Simulation summary

| formula | symmetry | functional | D(E) averaged from about 0.2 eV below to about 0.2 eV above E_F [states/eV per atom] | mean Fermi speed [10⁵ m/s] |
|---|---|---|---|---|
| NbO | P4/nmm | r2SCAN meta-GGA | 0.706 | 3.545 |